Computed values

- minyulite (KAl2(PO4)2F·4H2O): r²SCAN+rVV10 bulk-to-shear modulus ratio 1.61, compressional wave velocity 6.65 km/s, transverse speed of sound 3.87 km/s, Debye-averaged speed of sound 4.30 km/s, Debye temperature θ_D 605 K, minimal lattice thermal conductivity (k_min) 1.8 W/(m K)
- intermetallic Co2Pd (P-3m1): r2SCAN (remark: metallic, and in good metals electrons carry most of the heat) bulk-to-shear modulus ratio 2.36, compressional wave velocity 5.64 km/s, transverse speed of sound 2.94 km/s, Debye-averaged speed of sound 3.29 km/s, Debye temperature θ_D 424 K, minimal lattice thermal conductivity (k_min) 1.2 W/(m K)